DFT results

clean Si(001)-(2×1) surface, band of the Si-H stretch of SiH bonded to three Si (one mode per cell) at the reacting site after the step SnH4(g) → SnH3* + H* (at the two atoms of one dimer (bare Si and bare Si)), supercell cross-section 2.4 nm²
functional: rev-vdW-DF2
remark: the product may have lower forms
ω_harm: 2078 cm^-1

OH-terminated α-cristobalite SiO2(101) with 4.9 single Si-OH groups per nm², band of the skeletal bend at N bonded to two C and Si (mixed with the skeletal bend at Si bonded to two C, N and O; one mode per cell) at the reacting site after the step O-H* + SiMe2(NMe2)2 → O-SiMe2(NMe2)* + HNMe2, supercell cross-section 1.6 nm²
functional: GGA-PBEsol
remark: such values missed their lab check in r2SCAN+rVV10; the product may have lower forms; less sure, as it couples to atoms that were held
ω_harm: 420 cm^-1